{"compound": "TiWGeSi₃", "space_group": "P4/mmm", "method": "PET-OMAD-S (machine-learned potential)", "G_H [GPa]": 109.9, "E_VRH [GPa]": 269.0, "elastic stiffness coefficient c11 [GPa]": 247.8, "elastic stiffness coefficient c12 [GPa]": 145.4, "elastic stiffness coefficient c13 [GPa]": 91.22, "elastic stiffness coefficient c33 [GPa]": 311.8}
{"compound": "ordered Mg₀.₇₅Cd₀.₂₅O", "space_group": "R-3m", "method": "PBEsol", "G_H [GPa]": 90.05, "E_VRH [GPa]": 225.7, "elastic stiffness coefficient c11 [GPa]": 278.0, "elastic stiffness coefficient c12 [GPa]": 87.06, "elastic stiffness coefficient c13 [GPa]": 82.84}
{"compound": "Ga3AlN2P2", "space_group": "P3m1", "method": "PET-OMat-S (machine-learned potential)", "G_H [GPa]": 54.73, "E_VRH [GPa]": 138.4, "elastic stiffness coefficient c11 [GPa]": 166.4, "elastic stiffness coefficient c12 [GPa]": 56.46, "elastic stiffness coefficient c13 [GPa]": 51.88, "elastic stiffness coefficient c33 [GPa]": 237.4}
{"compound": "AlMn₅", "space_group": "P4/mmm", "method": "PET-OMat-S (machine-learned potential)", "G_H [GPa]": 88.10, "E_VRH [GPa]": 216.2, "elastic stiffness coefficient c11 [GPa]": 213.5, "elastic stiffness coefficient c12 [GPa]": 90.51, "elastic stiffness coefficient c13 [GPa]": 100.5, "elastic stiffness coefficient c33 [GPa]": 179.9}
{"compound": "In4NAs2Bi", "space_group": "R3m", "method": "PET-OMAD-S (machine-learned potential)", "G_H [GPa]": 14.26, "E_VRH [GPa]": 39.27, "elastic stiffness coefficient c11 [GPa]": 69.47, "elastic stiffness coefficient c12 [GPa]": 45.75, "elastic stiffness coefficient c13 [GPa]": 37.57, "elastic stiffness coefficient c33 [GPa]": 102.2}
{"compound": "MnMo₂V", "space_group": "F-43m", "method": "MACE-MPA-0 (machine-learned potential)", "G_H [GPa]": 90.14, "E_VRH [GPa]": 240.5, "elastic stiffness coefficient c11 [GPa]": 395.6, "elastic stiffness coefficient c12 [GPa]": 164.4, "elastic stiffness coefficient c44 [GPa]": 76.26, "ν (Hill average)": 0.334}
{"compound": "CaPb₂SbBr₂Cl", "space_group": "P4/mmm", "method": "PET-OMAD-S (machine-learned potential)", "G_H [GPa]": 13.94, "E_VRH [GPa]": 36.70, "elastic stiffness coefficient c11 [GPa]": 68.12, "elastic stiffness coefficient c12 [GPa]": 21.62, "elastic stiffness coefficient c13 [GPa]": 11.13, "elastic stiffness coefficient c33 [GPa]": 76.03}
{"compound": "TaMoIr2", "space_group": "Cmmm", "method": "PET-OMAD-S (machine-learned potential)", "G_H [GPa]": 145.9, "E_VRH [GPa]": 377.4, "ν (Hill average)": 0.293, "longitudinal sound speed in the polycrystalline material [km s⁻¹]": 5.226, "transverse sound velocity v_t of the polycrystalline aggregate [km s⁻¹]": 2.828, "Debye temperature (elastic) [K]": 380.6}
{"compound": "PbSn₂Ca₃Te₆", "space_group": "C2/m", "method": "PET-OMat-S (machine-learned potential)", "G_H [GPa]": 21.43, "E_VRH [GPa]": 54.33, "Γ-point frequency of the computational cell's topmost phonon branch [cm⁻¹]": 151.8, "E_mix (ref. CaSnTe₂ and CaPbTe₂, both P4/mmm) [meV per atom]": -0.582, "ν (Hill average)": 0.268, "longitudinal sound speed in the polycrystalline material [km s⁻¹]": 3.499}
{"compound": "HgCu₂SiS₂Se₂", "space_group": "Fmm2", "method": "PET-OMAD-S (machine-learned potential)", "G_H [GPa]": 24.11, "E_VRH [GPa]": 65.07, "ν (Hill average)": 0.349, "longitudinal sound speed in the polycrystalline material [km s⁻¹]": 4.201, "transverse sound velocity v_t of the polycrystalline aggregate [km s⁻¹]": 2.021, "Debye temperature (elastic) [K]": 247.9}
{"compound": "Zn₃CdS₂Te₂", "space_group": "R3m", "method": "PBEsol", "G_H [GPa]": 21.69, "E_VRH [GPa]": 57.53, "elastic stiffness coefficient c11 [GPa]": 84.92, "elastic stiffness coefficient c12 [GPa]": 37.55, "elastic stiffness coefficient c13 [GPa]": 35.98, "elastic stiffness coefficient c33 [GPa]": 111.2}
{"compound": "GaInNi₄Ti₆", "space_group": "I4/mmm", "method": "PET-OMat-S (machine-learned potential)", "G_H [GPa]": 37.96, "E_VRH [GPa]": 103.2, "Γ-point frequency of the computational cell's topmost phonon branch [cm⁻¹]": 297.8, "E_mix (ref. Ti₃Ni₂Ga and Ti₃Ni₂In, both P4/mmm) [meV per atom]": 11.76, "ν (Hill average)": 0.359, "longitudinal sound speed in the polycrystalline material [km s⁻¹]": 5.142}
{"compound": "LaAg3AuIn", "space_group": "R3m", "method": "PBEsol", "G_H [GPa]": 37.24, "E_VRH [GPa]": 99.13, "Γ-point frequency of the computational cell's topmost phonon branch [cm⁻¹]": 223.7, "ν (Hill average)": 0.331, "longitudinal sound speed in the polycrystalline material [km s⁻¹]": 3.747, "transverse sound velocity v_t of the polycrystalline aggregate [km s⁻¹]": 1.883}
{"compound": "TiTaRe2Mo4", "space_group": "R-3m", "method": "PET-MAD-S 1.6 (machine-learned potential)", "G_H [GPa]": 88.11, "E_VRH [GPa]": 229.9, "elastic stiffness coefficient c11 [GPa]": 311.9, "elastic stiffness coefficient c12 [GPa]": 136.4, "elastic stiffness coefficient c13 [GPa]": 141.4, "elastic stiffness coefficient c33 [GPa]": 306.4}
{"compound": "Fe₃Ru₃Zr₂HfSi₃", "space_group": "Imm2", "method": "PBEsol", "G_H [GPa]": 106.1, "E_VRH [GPa]": 276.1, "Γ-point frequency of the computational cell's topmost phonon branch [cm⁻¹]": 337.8, "E_mix (ref. ZrRuFeSi and HfRuFeSi, both F-43m) [meV per atom]": -0.213, "ν (Hill average)": 0.301, "longitudinal sound speed in the polycrystalline material [km s⁻¹]": 6.317}
{"compound": "Na2ZnO2", "space_group": "I4/mmm", "method": "LDA", "G_H [GPa]": 24.75, "E_VRH [GPa]": 65.68, "elastic stiffness coefficient c11 [GPa]": 98.03, "elastic stiffness coefficient c12 [GPa]": 34.87, "elastic stiffness coefficient c13 [GPa]": 29.79}
{"compound": "Ge₈S₃Se₄Te", "space_group": "R3m", "method": "PBEsol", "remark": "doubtful: it relaxed to a cell whose proportions differ from the given one's by over 8%", "G_H [GPa]": 32.16, "E_VRH [GPa]": 79.19, "elastic stiffness coefficient c11 [GPa]": 118.6, "elastic stiffness coefficient c12 [GPa]": 27.00, "elastic stiffness coefficient c13 [GPa]": 30.26}
{"compound": "TaSi₃Ge₄", "space_group": "R3m", "method": "PET-OMAD-S (machine-learned potential)", "G_H [GPa]": 28.65, "E_VRH [GPa]": 76.71, "elastic stiffness coefficient c11 [GPa]": 114.7, "elastic stiffness coefficient c12 [GPa]": 47.28, "elastic stiffness coefficient c13 [GPa]": 59.99, "elastic stiffness coefficient c33 [GPa]": 164.8}
{"compound": "KBaSF", "space_group": "P4/nmm", "method": "PET-MAD-S 1.6 (machine-learned potential)", "G_H [GPa]": 16.51, "E_VRH [GPa]": 42.75, "elastic stiffness coefficient c11 [GPa]": 66.82, "elastic stiffness coefficient c12 [GPa]": 11.81, "elastic stiffness coefficient c13 [GPa]": 24.73, "elastic stiffness coefficient c33 [GPa]": 56.00}
{"compound": "SnHgAg₂S₃Te", "space_group": "Cm", "method": "PET-MAD-S 1.6 (machine-learned potential)", "G_H [GPa]": 12.69, "E_VRH [GPa]": 34.66, "ν (Hill average)": 0.365, "longitudinal sound speed in the polycrystalline material [km s⁻¹]": 3.170, "transverse sound velocity v_t of the polycrystalline aggregate [km s⁻¹]": 1.461, "Debye temperature (elastic) [K]": 164.4}
{"compound": "ordered PbS₀.₇₅Se₀.₂₅", "space_group": "C2/m", "method": "r2SCAN", "G_H [GPa]": 31.23, "E_VRH [GPa]": 79.02, "ν (Hill average)": 0.265, "longitudinal sound speed in the polycrystalline material [km s⁻¹]": 3.580, "transverse sound velocity v_t of the polycrystalline aggregate [km s⁻¹]": 2.024, "Debye temperature (elastic) [K]": 222.5}
{"compound": "WMg₂CaO₆", "space_group": "R3", "method": "PBEsol", "G_H [GPa]": 63.79, "E_VRH [GPa]": 164.3, "elastic stiffness coefficient c11 [GPa]": 234.6, "elastic stiffness coefficient c12 [GPa]": 101.6, "elastic stiffness coefficient c13 [GPa]": 71.45, "elastic stiffness coefficient c33 [GPa]": 211.5}
{"compound": "Pb₂ZnMgAs₄", "space_group": "I-4", "method": "MACE-MPA-0 (machine-learned potential)", "G_H [GPa]": 13.13, "E_VRH [GPa]": 36.24, "elastic stiffness coefficient c11 [GPa]": 59.70, "elastic stiffness coefficient c12 [GPa]": 42.48, "elastic stiffness coefficient c13 [GPa]": 45.11, "elastic stiffness coefficient c33 [GPa]": 68.71}
{"compound": "Al₄BP₅", "space_group": "R3m", "method": "PET-OMAD-S (machine-learned potential)", "G_H [GPa]": 46.35, "E_VRH [GPa]": 118.7, "elastic stiffness coefficient c11 [GPa]": 149.6, "elastic stiffness coefficient c12 [GPa]": 58.70, "elastic stiffness coefficient c13 [GPa]": 50.75, "elastic stiffness coefficient c33 [GPa]": 195.6}